We ran rev-vdW-DF2 on hfac adsorbed on Ir(100) (hfac: hexafluoroacetylacetonate) and found that its net Bader charge of the adsorbate is -1.02 e, its adsorption-induced work function shift Δφ for a surface area of 1.86 nm² per adsorbate is 0.20 eV and its maximum harmonic vibrational wavenumber of the adsorbate is 3085 cm^-1.